DFT results

rhombohedral HgZnSeTe (space group #160) was studied in PET-OMAD-S+D3(BJ) (machine-learned potential), where its lowest Γ-point phonon frequency excluding acoustic modes (imaginary reported as negative) equals 24.67 cm⁻¹. Within LDA, cubic ScPdSn (space group #216) is found to have a lowest Γ-point phonon frequency excluding acoustic modes (imaginary reported as negative) of 159.7 cm⁻¹. cubic cesium hexachlorogermanate (Cs2GeCl6) (space group #225) (-2.25% (001) biaxial strain) was studied in PET-MAD-S 1.6 (machine-learned potential), where its lowest Γ-point phonon frequency excluding acoustic modes (imaginary reported as negative) equals 60.29 cm⁻¹. Within PBEsol, dhcp aluminum (space group #194) is found to have a lowest Γ-point phonon frequency excluding acoustic modes (imaginary reported as negative) of 84.63 cm⁻¹. cubic Cu5Co3 (space group #229) was studied in EAM (force field), where its lowest Γ-point phonon frequency excluding acoustic modes (imaginary reported as negative) equals -47.73 cm⁻¹. Within PBEsol, Pb3Si (space group P-4m2) is found to have a lowest Γ-point phonon frequency excluding acoustic modes (imaginary reported as negative) of 10.12 cm⁻¹. Within MACE-MPA-0 (machine-learned potential), hexagonal Ru5Ni (space group #187) is found to have a lowest Γ-point phonon frequency excluding acoustic modes (imaginary reported as negative) of 81.60 cm⁻¹. Within PET-OMat-S (machine-learned potential), cubic Pb4SeS3 (space group #221) (+2.4% (001) biaxial strain) is found to have a lowest Γ-point phonon frequency excluding acoustic modes (imaginary reported as negative) of -68.25 cm⁻¹. orthorhombic MgW (space group #65) (+1.5% (001) biaxial strain) was studied in PET-OMAD-S (machine-learned potential), where its lowest Γ-point phonon frequency excluding acoustic modes (imaginary reported as negative) equals 99.66 cm⁻¹. A two-dimensional structure of magnesium iodide (MgI2) (+1.6% in-plane uniaxial strain perpendicular to the shortest lattice vector) was studied in vdW-DF-cx, where its lowest Γ-point phonon frequency excluding acoustic modes (imaginary reported as negative) equals 62.35 cm⁻¹. tetragonal In3As2Sb (space group #119) was studied in PET-OMAD-S (machine-learned potential), where its lowest Γ-point phonon frequency excluding acoustic modes (imaginary reported as negative) equals 41.07 cm⁻¹. hexagonal yttrium chloride (YCl3) (space group #176) was studied in PBEsol, where its lowest Γ-point phonon frequency excluding acoustic modes (imaginary reported as negative) equals 105.3 cm⁻¹, its average electronic part of the relative permittivity equals 4.015, its zero-frequency electronic refractive index (directional average) equals 2.004 and its ne − no equals 0.090. Within PBEsol, defect chalcopyrite cadmium aluminum selenide is found to have a lowest Γ-point phonon frequency excluding acoustic modes (imaginary reported as negative) of 64.78 cm⁻¹, an average electronic part of the relative permittivity of 6.480, a zero-frequency electronic refractive index (directional average) of 2.546 and a ne − no of -0.022. Within r2SCAN, CuAu-type NaBi (0.5 GPa) is found to have a lowest Γ-point phonon frequency excluding acoustic modes (imaginary reported as negative) of 110.5 cm⁻¹. RbSn2AsBr2 (space group P-6m2) was studied in r2SCAN, where its lowest Γ-point phonon frequency excluding acoustic modes (imaginary reported as negative) equals 38.87 cm⁻¹. Within r2SCAN, trigonal InGaAs2 (space group #156) (under biaxial strain of +1.5% in the (11-20) plane, other dimensions fixed) is found to have a lowest Γ-point phonon frequency excluding acoustic modes (imaginary reported as negative) of 49.41 cm⁻¹. cubic GeCO4 (space group #216) was studied in PBEsol, where its lowest Γ-point phonon frequency excluding acoustic modes (imaginary reported as negative) equals -251.2 cm⁻¹, its average electronic part of the relative permittivity equals 2.591, its zero-frequency electronic refractive index (directional average) equals 1.610 and its ne − no equals 0.000. Within PET-OMat-S+D3(BJ) (machine-learned potential), zincite (zinc oxide) (-0.75% strain applied along the [11-20] axis) is found to have a lowest Γ-point phonon frequency excluding acoustic modes (imaginary reported as negative) of 95.73 cm⁻¹. Within LDA, GaAl3O6 (space group R3) (+1.5% biaxial strain in the (0001) plane, other dimensions held) is found to have a lowest Γ-point phonon frequency excluding acoustic modes (imaginary reported as negative) of 212.6 cm⁻¹. rhombohedral In4PAs3 (space group #160) was studied in PBE, where its lowest Γ-point phonon frequency excluding acoustic modes (imaginary reported as negative) equals 33.40 cm⁻¹. Within PBE+D3(BJ), monoclinic RePtS4 (space group #10) is found to have a lowest Γ-point phonon frequency excluding acoustic modes (imaginary reported as negative) of 100.0 cm⁻¹. cubic Li6HgCl8 (space group #225) was studied in MACE-MPA-0 (machine-learned potential), where its lowest Γ-point phonon frequency excluding acoustic modes (imaginary reported as negative) equals 56.04 cm⁻¹. Within Tersoff (force field), rhombohedral GeSi3 (space group #160) (+1.2% (0001) biaxial strain) is found to have a lowest Γ-point phonon frequency excluding acoustic modes (imaginary reported as negative) of 141.3 cm⁻¹. Within MEAM (force field), tetragonal Mn2FeNi (space group #123) is found to have a lowest Γ-point phonon frequency excluding acoustic modes (imaginary reported as negative) of 179.3 cm⁻¹. Within MACE-MPA-0 (machine-learned potential), Li8SnO6 (space group P63cm) is found to have a lowest Γ-point phonon frequency excluding acoustic modes (imaginary reported as negative) of 93.50 cm⁻¹. Within SevenNet-0 (machine-learned potential), monoclinic Ga6P4AsSb (space group #8) is found to have a lowest Γ-point phonon frequency excluding acoustic modes (imaginary reported as negative) of 50.52 cm⁻¹. Within LDA, B2NP (space group P-6m2) is found to have a lowest Γ-point phonon frequency excluding acoustic modes (imaginary reported as negative) of -299.5 cm⁻¹. hexagonal Mg2Bi (space group #191) was studied in r2SCAN, where its lowest Γ-point phonon frequency excluding acoustic modes (imaginary reported as negative) equals -116.7 cm⁻¹. hcp rhodium was studied in LDA, where its lowest Γ-point phonon frequency excluding acoustic modes (imaginary reported as negative) equals 160.1 cm⁻¹. Within SevenNet-l3i5 (machine-learned potential), monoclinic CaZn3O4 (space group #12) is found to have a lowest Γ-point phonon frequency excluding acoustic modes (imaginary reported as negative) of 101.5 cm⁻¹. Within PET-MAD-S 1.6 (machine-learned potential), rhombohedral InGaPAs (space group #160) (-1.2% (0001) biaxial strain) is found to have a lowest Γ-point phonon frequency excluding acoustic modes (imaginary reported as negative) of 58.89 cm⁻¹. Within PBE, magnesite (magnesium carbonate) (space group #167) is found to have a lowest Γ-point phonon frequency excluding acoustic modes (imaginary reported as negative) of 202.2 cm⁻¹, an average electronic part of the relative permittivity of 2.740, a zero-frequency electronic refractive index (directional average) of 1.655 and a ne − no of -0.194. When it is measured, the refractive index is 1.634 (calcite type, geometric mean of ordinary (twice) and extraordinary indices) and the size of the birefringence is 0.191 (magnesite, at 589 nm, uniaxial negative).